Computed values

formula, space group, functional, remark, enthalpy of mixing ΔH_mix from the Cm end members Hg4SSe3 and Hg4STe3 [meV/atom]
Hg4STeSe2, Cm, DFT-LDA, doubtful: it includes the strain energy of another functional's geometry, 7.840